{"formula": "GeSi2S6", "sg": "C2/c", "xc": "r2SCAN+rVV10", "total magnetic moment per atom [μB/atom]": 0.00}
{"formula": "In2 O6 Sn1 Zn1", "sg": "Ibca", "xc": "HSE06", "total magnetic moment per atom [μB/atom]": 0.00}
{"formula": "Lu1 O4 Pa1", "sg": "P4/mmm", "xc": "HSE06", "total magnetic moment per atom [μB/atom]": 0.00}
{"formula": "As1 Ni1 V1", "sg": "Pnma", "xc": "r²SCAN", "total magnetic moment per atom [μB/atom]": 0.00}
{"formula": "P3 Sb1 Si2 Zn2", "sg": "C2", "xc": "r²SCAN", "total magnetic moment per atom [μB/atom]": 0.00}
{"formula": "Fe2 Pt5", "sg": "C2/c", "xc": "r²SCAN", "total magnetic moment per atom [μB/atom]": 1.21}
{"formula": "CsCl-type DyZn", "xc": "r²SCAN", "remark": "4f moments left out", "total magnetic moment per atom [μB/atom]": 0.07}
{"formula": "Sm6WO12", "sg": "R-3", "xc": "r²SCAN", "remark": "4f moments left out", "total magnetic moment per atom [μB/atom]": 0.00}
{"formula": "Si1 Sn1 Te3", "sg": "P2_1/c", "xc": "r²SCAN", "total magnetic moment per atom [μB/atom]": 0.00}
{"formula": "ordered Mg0.125Zn0.875Se", "sg": "F-43m", "xc": "r²SCAN", "total magnetic moment per atom [μB/atom]": 0.00}
{"formula": "BaWO4-II", "xc": "r2SCANh", "total magnetic moment per atom [μB/atom]": 0.00}
{"formula": "Fe5Si", "sg": "P-3m1", "xc": "r²SCAN", "total magnetic moment per atom [μB/atom]": 2.08}